Calculated properties

## WMn$_2$Ge in #139
r²SCAN results
states at Fermi level with spin-orbit coupling: 0.46 per eV per atom

## Ni$_2$LuB$_2$ in #15
r²SCAN results
electrons per atom (filled shells, Lu 5d): 2.1
band centre from the Fermi level (filled shells, Lu 5d): -3.43 eV
electrons per atom (filled shells, Lu 4f): 14
band centre from the Fermi level (filled shells, Lu 4f): -4.80 eV
electrons per atom (filled shells, Ni 3d): 8.7
band centre from the Fermi level (filled shells, Ni 3d): -2.84 eV

## MgLiAsO$_4$ in #63
r²SCAN results
nearest neighbours (As–O): 1.67 Å
nearest neighbours (Li–O): 1.92 Å
nearest neighbours (Mg–O): 2.04 Å

## Cu$_4$LaP$_2$ in #166
r²SCAN results
interband ε2 (3 eV): 13
interband ε2 (5 eV): 8.6

## Zn$_3$PtSr$_2$ in #69
r²SCAN results
width of hyperbolic range: 0.00 eV
mean interband ε2 from 800 to 2500 nm: 27

## In$_2$Zn$_4$La$_3$ in #12
r²SCAN results
nearest neighbours (Zn–Zn): 2.62 Å
nearest neighbours (Zn–In): 2.77 Å
nearest neighbours (La–Zn): 3.17 Å

## La2RuGa in P21/m
r²SCAN results
nearest neighbours (Ru–Ga): 2.64 Å
nearest neighbours (La–Ru): 2.84 Å

## SrCu3Al2 in Cmcm
r²SCAN results
electrons per atom (filled shells, Cu 3d): 9.8
band centre from the Fermi level (filled shells, Cu 3d): -3.31 eV
electrons per atom (filled shells, Al 3p): 2.9
band centre from the Fermi level (filled shells, Al 3p): -3.09 eV

## Cu$_2$K$_3$CsAs$_2$ in #6
r2SCAN+rVV10 results
mean Bader charge (Cs): 0.65 e
mean Bader charge (K): 0.74 e
mean Bader charge (Cu): -0.13 e
mean Bader charge (As): -1.31 e

## LiUIBr4 in C2/m
r2SCAN+U shifted to the HSE06 gap results
onset of direct absorption at 1 per μm: 3.02 eV
calculated onset above band gap: 0.26 eV
onset of direct absorption at 10 per μm: 3.59 eV
direct absorption at 589 nm: 0.00 per μm
efficiency of an ideal solar cell 0.5 μm thick by direct absorption: 4.2 %

## ScMg2In in Amm2
r²SCAN results
reflectance (450 nm): 51 %
reflectance (550 nm): 57 %
reflectance (633 nm): 61 %
reflectance (650 nm): 62 %

## La3Co4Sn4 in C2/m, 119Sn Mössbauer spectrum
r²SCAN results
mean isomer shift against CaSnO3 or SnO2: 1.74 mm/s

## HoAgPb in P63mc
r²SCAN results
mean Bader basin volume (Ho): 18.4 Å³
mean Bader basin volume (Ag): 23.6 Å³
mean Bader basin volume (Pb): 31.1 Å³

## GdSbS in #129
r²SCAN results
nearest neighbours (Gd–S): 2.78 Å
nearest neighbours (Sb–Sb): 2.89 Å

## C$_6$H$_{20}$Cl$_2$N$_4$O$_4$S in #15
r2SCAN+rVV10 results
electrons per atom (filled shells, C 2p): 3.0
band centre from the valence band top (filled shells, C 2p): -5.45 eV
electrons per atom (filled shells, H 1s): 0.6
band centre from the valence band top (filled shells, H 1s): -5.76 eV
electrons per atom (filled shells, O 2p): 4.9
band centre from the valence band top (filled shells, O 2p): -2.27 eV

## La2Ir4AsP3 in P-4m2
r²SCAN results
unscreened plasma energy of free electrons: 3.28 eV
least unscreened plasma energy over polarisations: 2.51 eV
lowest plasmon: 18.14 eV
sunlight absorbed by an opaque piece: 51 %
daylight through a 10 nm film: 28 %
width of hyperbolic range: 0.00 eV

## AcTlOBr$_2$ in #129
r2SCAN+rVV10 results
hole mass (in the ab plane): 0.47 m_e

## RhFe$_2$Ba$_3$O$_9$ in #164
HSE06 results
calculated band gap: 1.07 eV

## Y$_5$Sb$_4$Te in #87
r2SCAN+rVV10 results
electrons per atom (filled shells, Y 4d): 2.0
electrons per atom (filled shells, Sb 5s): 1.5
band centre from the Fermi level (filled shells, Sb 5s): -9.67 eV
electrons per atom (filled shells, Sb 5p): 3.9
band centre from the Fermi level (filled shells, Sb 5p): -2.78 eV
electrons per atom (filled shells, Te 5s): 1.6

## Pd$_3$CaAs$_2$ in #12
r²SCAN results
mean Bader charge (Ca): 1.45 e
mean Bader charge (Pd): -0.27 e
mean Bader charge (As): -0.32 e

## Ir2S3 in R-3c
r²SCAN results
mean electron mass: 1.40 electron masses

## ReMgRa$_2$O$_6$ in #225
r²SCAN results
volume: 13.8 Å³ per atom

## Ga$_4$Ir$_2$CoSc in #166
r²SCAN results
volume: 14.9 Å³ per atom

## Sc8MnZn2 in C2/m
r²SCAN results
field gradient Vzz (Mn): 3.57 ×10²¹ V/m²
field gradient's asymmetry (Mn): 0.56
quadrupole coupling size (Mn): 28.5 MHz
highest NQR line (Mn): 8.11 MHz
field gradient Vzz (Zn): -4.16 ×10²¹ V/m²
field gradient's asymmetry (Zn): 0.21